orthorhombic RbPSe2S (space group Immm, No. 71) / r²SCAN+rVV10 / mean vibrational wavenumber of the Rb sublattice: 66 cm⁻¹ / mean vibrational wavenumber of the P sublattice: 381 cm⁻¹ / mean vibrational wavenumber of the Se sublattice: 119 cm⁻¹ / mean vibrational wavenumber of the S sublattice: 241 cm⁻¹
trigonal Si2Te3 (space group P-31m, No. 162), at 300 K / r²SCAN+rVV10 / median group velocity of heat-carrying phonons along the direction of lowest thermal conductivity: 1.1 km s⁻¹ / median lifetime of heat-carrying phonons along the direction of lowest thermal conductivity: 34 ps
orthorhombic Ca5YZn6 (space group Cmmm, No. 65) / DFT-r2SCAN / superconducting energy gap: 0.067 meV / London length λL: 50 nm / ξ: 1300 nm / phonon-enhanced Sommerfeld coefficient: 25 mJ/(K² mol of formula units) / density of states at the Fermi level for both spins: 0.60 per eV per atom / Drude plasma frequency: 4.8 eV
orthorhombic Ni2SnP (space group Pnma, No. 62) / DFT-r2SCAN / volume per atom: 14 A^3/atom
triclinic Bi4Ta2O11 (space group P-1, No. 2), electron transport / r²SCAN + spin-orbit coupling / Seebeck coefficient S at T = 600 K and doping concentration 1e+18 cm⁻³: -714 μV K⁻¹ / Seebeck coefficient S at T = 600 K and doping concentration 1e+19 cm⁻³: -516 μV K⁻¹ / Seebeck coefficient S at T = 600 K and doping concentration 1e+20 cm⁻³: -320 μV K⁻¹ / Seebeck coefficient S at T = 600 K and doping concentration 1e+21 cm⁻³: -135 μV K⁻¹
hexagonal YInSeS (space group P-6m2, No. 187) / DFT-r2SCAN (remark: signs depend on the cell's orientation) / second harmonic generation (SHG) coefficient d22: 10.1 pm/V
Ba2Ta2O7 (space group C2/m), electrons / HSE06 + spin-orbit coupling / peak thermoelectric power factor per relaxation time at room temperature: 3.0 ×10¹⁰ W/(m K² s) / peak thermoelectric power factor per relaxation time at 600 K: 8.3 ×10¹⁰ W/(m K² s) / peak thermoelectric power factor per relaxation time at 900 K: 14 ×10¹⁰ W/(m K² s)
monoclinic BaLa2RuO7 (space group P2_1/c, No. 14) / DFT-r2SCAN (remark: may be too low, without LO-TO splitting) / ω_max: 698 cm⁻¹
monoclinic Ba2Ni3F10 (space group C2/m, No. 12), at 300 K / r²SCAN+U / grain-interior phonon thermal conductivity parallel to a at 100 nm grain size: 1.3 W/(m·K) / lattice thermal conductivity along the b axis within a single 100 nm grain: 1.5 W/(m·K) / phonon thermal conductivity in the c direction inside one 100 nm grain: 1.1 W/(m·K)
monoclinic SbO2F (space group Cc, No. 9) / DFT-r2SCAN / second-order elastic constant C11: 152 GPa / second-order elastic constant C12: -10.4 GPa / second-order elastic constant C13: 68.0 GPa / second-order elastic constant C22: 135 GPa / second-order elastic constant C23: 63.2 GPa / second-order elastic constant C33: 199 GPa
orthorhombic In4S3 (space group Pnnm, No. 58), p-type transport / r²SCAN + spin-orbit coupling (remark: The undoped crystal's own electrons and holes change the coefficient by 10 μV/K or more up to 10¹⁸ per cm³ at 900 K, and the second set's often at heavier doping and lower temperature too. Those values hang on the gap, and on giving electrons and holes the same relaxation time. r2SCAN usually makes a gap too narrow. HSE06 gives these bands a gap of 1.03 eV) / Seebeck coefficient S at T = 900 K and doping concentration 1e+18 cm⁻³: 370 μV K⁻¹ / Seebeck coefficient S at T = 900 K and doping concentration 1e+19 cm⁻³: 392 μV K⁻¹ / Seebeck coefficient S at T = 900 K and doping concentration 1e+20 cm⁻³: 213 μV K⁻¹ / Seebeck coefficient S at T = 900 K and doping concentration 1e+21 cm⁻³: 73 μV K⁻¹
rhombohedral YBi2ScO6 (space group R3, No. 146) / DFT-r2SCAN / refractive index for light polarized perpendicular to the c axis: 2.291 / refractive index for light polarized along the c axis: 2.238
trigonal CaMg2SbAs (space group P3m1, No. 156), at 600 K / r²SCAN+rVV10 / 100 × F_cubic/F_harmonic at classical thermal displacements: 27 / 4ph percentage of the scattering rate of heat-carrying modes: 10 / percentage of κ_lat carried by phonon coherences: 5
monoclinic ZnSnAsP (space group Cc, No. 9), p-type transport / HSE06 + spin-orbit coupling / Seebeck coefficient S at T = 900 K and doping concentration 1e+18 cm⁻³: 632 μV K⁻¹ / Seebeck coefficient S at T = 900 K and doping concentration 1e+19 cm⁻³: 436 μV K⁻¹ / Seebeck coefficient S at T = 900 K and doping concentration 1e+20 cm⁻³: 252 μV K⁻¹ / Seebeck coefficient S at T = 900 K and doping concentration 1e+21 cm⁻³: 108 μV K⁻¹
orthorhombic BiSeI (space group Pnma, No. 62) / r²SCAN+rVV10 / formation energy relative to the convex hull: 0.0 meV per atom / crystal binding energy relative to isolated atoms: 2.73 eV per atom / mass density: 6.95 g/cc / formation enthalpy with spin-orbit coupling: -0.404 eV per atom; vs measured: density 7.16 g/cm³ (298 K, X-ray), formation enthalpy -27.2 kcal/mol (vapour pressure measurement)
hexagonal WRh3 (space group P6_3/mmc, No. 194) / PBEsol + spin-orbit coupling / plasma energy ħω_p along a: 4.3 eV / ħω_p,c: 4.7 eV
cubic In7GaP8 (space group F-43m, No. 216), electron transport / r²SCAN + spin-orbit coupling / maximum S²σ/τ at 900 K for abs(S) ≥ 100 μV/K: 5.8 ×10¹⁰ W/(m K² s)
orthorhombic TbPtSn (space group Pnma, No. 62) / DFT-r2SCAN / Drude plasma frequency: 3.8 eV / root mean square electron velocity on the Fermi surface: 0.52 ×10⁶ m/s / density of states at the Fermi level for both spins: 0.45 per eV per atom / electron–phonon coupling constant λ: 0.47 / electron–phonon transport coupling constant λtr: 0.48 / energy below which phonons contribute 50% of the transport coupling constant λtr: 9.4 meV
monoclinic Ca2Nb2O7 (space group C2/m, No. 12) / DFT-r2SCAN / mean vibrational wavenumber of the Ca sublattice: 231 cm⁻¹ / mean vibrational wavenumber of the Nb sublattice: 272 cm⁻¹ / mean vibrational wavenumber of the O sublattice: 419 cm⁻¹
3R beta-CuSCN (space group R3m, No. 160), 2p core orbital of copper, reference: copper, in space group 225 / DFT-r2SCAN / electron binding energy with the valence band edge Ev taken as zero: 932.87 eV / core-level ΔEb: 0.17 eV / initial-state core-level shift: -1.08 eV / final-state contribution to the core-level shift: 1.25 eV
tetragonal BeCdGe2As4 (space group I-4, No. 82) / DFT-r2SCAN / r2SCAN band gap at room temperature: 0.53 eV
Ba3In2O6 (space group I4/mmm) / DFT-r2SCAN / vibrational free energy at 50 K: 43 meV per atom / vibrational free energy at 100 K: 40 meV per atom / vibrational free energy at 200 K: 23 meV per atom / vibrational free energy at 298 K: -3 meV per atom / vibrational free energy at 600 K: -123 meV per atom / vibrational free energy at 1000 K: -340 meV per atom
AgAu2F12 (space group P-1) / r²SCAN+rVV10 / ω_max: 672 cm⁻¹ / highest zone-centre LO frequency: 671 cm⁻¹ / centroid of the phonon DOS: 292 cm⁻¹ / Debye temperature from the mean lattice vibrational frequency: 560 K / width of the widest forbidden frequency range between phonon bands: 134 cm⁻¹ / zero-point energy: 54.3 meV per atom
monoclinic NbS4 (space group C2/c, No. 15), p-type transport / r²SCAN + spin-orbit coupling (remark: The undoped crystal's own electrons and holes change the coefficient by 10 μV/K or more up to 10¹⁸ per cm³ at 900 K, and the second set's often at heavier doping and lower temperature too. Those values hang on the gap, and on giving electrons and holes the same relaxation time. r2SCAN usually makes a gap too narrow) / peak thermoelectric power factor per relaxation time at room temperature: 19 ×10¹⁰ W/(m K² s) / peak thermoelectric power factor per relaxation time at 600 K: 35 ×10¹⁰ W/(m K² s) / peak thermoelectric power factor per relaxation time at 900 K: 43 ×10¹⁰ W/(m K² s)
Ca3As2P (space group P-62m), electrons / HSE06 + spin-orbit coupling / Seebeck coefficient S at room temperature and doping concentration 1e+18 cm⁻³: -444 μV K⁻¹ / Seebeck coefficient S at room temperature and doping concentration 1e+19 cm⁻³: -253 μV K⁻¹ / Seebeck coefficient S at room temperature and doping concentration 1e+20 cm⁻³: -106 μV K⁻¹ / Seebeck coefficient S at room temperature and doping concentration 1e+21 cm⁻³: -26 μV K⁻¹
Mg2CoH5 (space group P4/nmm), holes / HSE06 + spin-orbit coupling / peak thermoelectric power factor per relaxation time at room temperature: 6.6 ×10¹⁰ W/(m K² s) / peak thermoelectric power factor per relaxation time at 600 K: 18 ×10¹⁰ W/(m K² s) / peak thermoelectric power factor per relaxation time at 900 K: 30 ×10¹⁰ W/(m K² s)
monoclinic CuInW2O8 (space group C2/c, No. 15) / DFT-HSE06 / electronic contribution to the dielectric constant: 5.71 / RI: 2.39 / birefringence: 0.275 / below-gap reflectance: 0.168 / αe: 20.2 Å³ per formula unit
tetragonal YPd2Si2 (space group I4/mmm, No. 139) / DFT-r2SCAN / bulk resistivity at room temperature: 14 μΩ cm
BaLaCuTe2Se (space group Cmcm) / r²SCAN and r²SCAN+rVV10 / electronic contribution to the dielectric constant: 7.65 / lattice contribution to the static dielectric constant: 6.82 / RI: 2.77 / birefringence: 0.106 / below-gap reflectance: 0.220 / αe: 30.3 Å³ per formula unit
AgAuTe4 (space group P2/c), electrons / HSE06 + spin-orbit coupling / Seebeck coefficient S at room temperature and doping concentration 1e+18 cm⁻³: -69 μV K⁻¹ / Seebeck coefficient S at room temperature and doping concentration 1e+19 cm⁻³: -143 μV K⁻¹ / Seebeck coefficient S at room temperature and doping concentration 1e+20 cm⁻³: -69 μV K⁻¹ / Seebeck coefficient S at room temperature and doping concentration 1e+21 cm⁻³: -37 μV K⁻¹
Tb(SeO3)Cl (space group Pnma), at 300 K / DFT-r2SCAN / median group velocity of heat-carrying phonons along the direction of lowest thermal conductivity: 1.5 km s⁻¹ / median lifetime of heat-carrying phonons along the direction of lowest thermal conductivity: 8.5 ps
orthorhombic CdSO4 (space group Cmcm, No. 63) / DFT-r2SCAN (remark: without LO-TO splitting) / highest Γ-point phonon frequency: 1232 cm⁻¹